According to r²SCAN+rVV10, the etch step (*Si)2(*SiH)SiH + H2O(g) + H2O(g) → (*Si)(*SiH)SiH(OH) + *SiH + H2O(g) (H2O breaking the Si-Si back bond, with a second H2O as the proton's relay) on Si(100)-(2×1):H with one H on each dimer atom (1.18 nm² surface cell) (remark: this method missed its lab check on barriers) has an activation barrier (from the adsorbed state) of 1.62 eV, a transition-state energy (relative to the separated reactants) of 0.96 eV, a reverse barrier (from the adsorbed products) of 1.43 eV and an overall barrier (largest rise from any state to a later one, desorption included) of 1.62 eV.
At the r²SCAN+rVV10 level, the etch step (*O)SiF3 + SF4(g) → *OSF3 + SiF4(g) (SF4 breaking the last Si-O back bond; once the site has reacted with 2 HF) on α-cristobalite SiO2(101) surface with 4.9 single silanols/nm² (1.63 nm² surface cell) (remark: this method missed its lab check on barriers) shows an activation barrier (from the adsorbed state) of 0.91 eV, a transition-state energy (relative to the separated reactants) of 0.36 eV and a reverse barrier (from the adsorbed products) of 0.51 eV.